First-principles data

1. Na2Li(NH2)3 in P42/m, interstitial H: r2SCAN with HSE06 band edges charge-state transition level (+/-) referenced to the VBM 3.21 eV, charge-state transition level (+/-) under the CBM 0.78 eV